Computed values

low-density a-InGaZnO4 (ρ = 5.24 g/cm³), Zn atom (bonded to 3 O; to 4 O without the defect; 2.12 Å from the defect) at an O vacancy (charge 0; the missing O was bonded to 1 In and 2 Zn; nearest metals Zn at 1.6 Å, In at 1.8 Å, Zn at 2.1 Å, Zn at 3.8 Å and In at 4.0 Å) by DFT (r2SCAN) (remark: not checked against measurements; a learned potential made the glass; with the core hole its sign may differ) => initial-state contribution to the Zn 1s binding energy shift from the average over Zn atoms in the defect-free film 0.63 eV, initial-state Zn 1s core-level shift (CLS) from the same atom's binding energy in the pristine structure 0.74 eV